TlAlW₂O₈ [P-3m1, #164] | DFT-r2SCAN | magnetic moment: 0.0 μB per atom